With MACE-MPA-0 (machine-learned potential), we obtain for the Y-Hf-Rh compound Y₂HfRh₂ (P4/mbm, #127) a shear modulus (Hill average) of 32.02 GPa, a Young's modulus (Hill average) of 86.88 GPa, an elastic constant C11 of 137.9 GPa, an elastic constant C12 of 89.90 GPa, an elastic constant C13 of 84.18 GPa and an elastic constant C33 of 121.6 GPa. With SevenNet-0 (machine-learned potential), we obtain for the Fe-Co-Sn compound FeCo₃Sn₄ (Im-3m, #229) a shear modulus (Hill average) of 15.00 GPa, a Young's modulus (Hill average) of 43.48 GPa, a highest zone-centre vibration of the computed cell of 187.9 cm⁻¹, a Poisson's ratio (Hill average) of 0.449, a longitudinal speed of sound in a polycrystal of 4.136 km/s and a transverse speed of sound in a polycrystal of 1.255 km/s. With SG4, we obtain for Fr₂KCl₃ (francium potassium chloride) (P-3m1, #164) a shear modulus (Hill average) of 6.38 GPa, a Young's modulus (Hill average) of 16.45 GPa, an elastic constant C11 of 20.03 GPa, an elastic constant C12 of 7.90 GPa, an elastic constant C13 of 10.52 GPa and an elastic constant C33 of 19.38 GPa. With MACE-MPA-0 (machine-learned potential), we obtain for the Mn-Al-Ga compound Mn₂Al₅Ga (Pnnm, #58) a shear modulus (Hill average) of 54.22 GPa, a Young's modulus (Hill average) of 136.3 GPa, a highest zone-centre vibration of the computed cell of 333.4 cm⁻¹, an energy of mixing from MnGa3 and MnAl3 in the P42/mnm structure of 2.049 meV/atom, a Poisson's ratio (Hill average) of 0.258 and a longitudinal speed of sound in a polycrystal of 6.401 km/s.